First-principles data

1. Pd/CdTe(001): r2SCAN with HSE06 band edges (remark: this method failed a lab check: a barrier's change between two contacts on one III–V crystal; this method failed a lab check: a barrier's change between two nitrides or other such compounds on Si or Ge) electron barrier 0.43 eV, hole barrier 0.82 eV [expt.: Pd on CdTe: Schottky barrier for electrons = 0.86 eV (300 K, n-type, highest reported value)]